DFT results

Within r²SCAN, vanadium diarsenide (VAs$_{2}$) (C2/m, no. 12) (remark: without LO-TO splitting) is found to have a maximum zone-center phonon frequency (no LO-TO splitting) of 342 cm⁻¹. Within PBEsol, Y3GeSe2 (C2/m) is found to have an atomic volume of 23.7 Å³/atom. Within HISS, Fe$_{2}$CoGe (P4/mmm, no. 123) (-1% equibiaxial strain in (100)) is found to have an average DOS within approximately ±0.2 eV of the Fermi level of 0.278 states/eV per atom, a DOS spin polarization near E$_{F}$ of -20.19 %, a largest on-site spin moment of 3.268 μ_B, an energy difference ΔE with respect to the unstrained lattice of 1.481 meV/atom and a mean in-plane stress σ$_{∥}$ (positive = tensile) of -2.110 GPa. Within PBEsol, Sc$_{2}$AgIn (P4/mmm, no. 123) (P = 1 GPa) is found to have an atomic volume of 20.3 Å³/atom.